DFT results

PET-OMat-S (machine-learned potential) predicts that ordered Si₀.₈₇₅Ge₀.₁₂₅ (#215) has a transverse acoustic velocity v_T in polycrystalline form of 4.676 km s⁻¹ and an elastic Debye temperature θ_D of 560.1 K.
DFT (PBEsol) predicts that LiTi₂O₄ (010) (#44) (6.0 Å film) has a surface energy of 0.87 J/m^2.
DFT (r2SCAN) predicts that S substituting for N (site 5 of 5) in Ta4W2CN5 (Pm) (1 in 10) has a density of states within about 0.4 eV of the Fermi energy of 0.306 states/eV per atom.
DFT (PBE) predicts that AlRhTa2O8 (Imm2) has a calculated bandgap of 0.92 eV.